With r2SCAN, we obtain for Ga1 In1 S2 (P21/m) a heat of formation of -0.6 eV per atom.
With HSE06, we obtain for Hf4 Sc1 Zn5 (P4/mmm) (remark: doubtful: it includes the strain energy of another functional's geometry) a heat of formation of -0.2 eV per atom.
With r2SCAN, we obtain for Ag1 Pt4 (C2/m) a heat of formation of 0.0 eV per atom.
With r2SCAN, we obtain for Au1 C2 K1 (P4/mmm) a heat of formation of 0.1 eV per atom.
With BLYP, we obtain for Li6 Nb1 O8 Ta1 (P-1) (remark: doubtful: it includes the strain energy of another functional's geometry) a heat of formation of -2.7 eV per atom.
Calculations on CaMg2Al2N4 (Cm) with PBEsol yield a heat of formation of -1.1 eV per atom.
Calculations on Nb7S12 (C2/m) with vdW-DF3-opt2 (remark: doubtful: it includes the strain energy of another functional's geometry) yield a heat of formation of -1.3 eV per atom.
With PBEsol, we obtain for O4 V1 W1 (I41md) a heat of formation of -2.2 eV per atom.